4H-carborundum, complex of a Ga dopant on a Si site and a vanadium dopant on a Si site, Si(h) and Si(k) sites, total magnetization 0 μ_B (q = 0) and 1 μ_B (q = -1) / DD-r2SCAN + one-dimensional multiphonon theory with HSE06 coupling (remark: other routes probably dominate; such values missed their lab check badly, and real capture can be far faster) / electron trapping cross-section at room temperature, direct multiphonon mechanism, trap charge 0 before capture: 3.7e-23 cm² / hole capture cross section by direct multiphonon emission at room temperature for the defect in charge state -1: 1.1e-20 cm²
gallium monophosphide, vacancy on the P sublattice (V<sub>P</sub>), net spin moment: 0 μB for charge +3, 1 μB for charge +2 / HSE06 + one-dimensional multiphonon theory (remark: one charge is never the lowest (negative U); such values missed their lab check badly, and real capture can be far faster) / hole capture cross section by direct multiphonon emission at room temperature for the defect in charge state +2: 1.3e-20 cm² / hole capture cross section by direct multiphonon emission at 150 K for the defect in charge state +2: 1.6e-21 cm² / hole capture cross section by direct multiphonon emission at 450 K for the defect in charge state +2: 3.1e-20 cm² / nonradiative hole capture coefficient at room temperature, direct multiphonon emission, for a centre initially in charge state +2: 1.9e-13 cm³/s / apparent activation energy E<sub>σ</sub> for hole capture at charge +2, from the cross-section near 300 K: 0.06 eV
monoclinic HfO2 [P21/c], Mg on Hf's site next to Ti on Hf's site, net spin 0 μB at charge -2 and 1 μB at charge -3 / HISS + one-dimensional multiphonon theory with HSE06 coupling (remark: the pair isn't bound at some charges; such values missed their lab check badly, and real capture can be far faster) / electron trapping cross-section at room temperature, direct multiphonon mechanism, trap charge -2 before capture: 1.9e-20 cm²
β-Ga2O3 [C2/m], S on O's site next to a vacancy of O, on the O site with 3 Ga neighbours at a mean 1.91 Å and the O site with 3 Ga neighbours at a mean 1.87 Å, net spin 1 μB at charge +1 and 0 μB at charge 0, in a metastable form at charge +1 / HISS + one-dimensional multiphonon theory with HSE06 coupling (remark: one charge is never the lowest (negative U); other routes probably dominate; such values missed their lab check badly, and real capture can be far faster) / electron trapping cross-section at room temperature, direct multiphonon mechanism, trap charge +1 before capture: 4e-16 cm²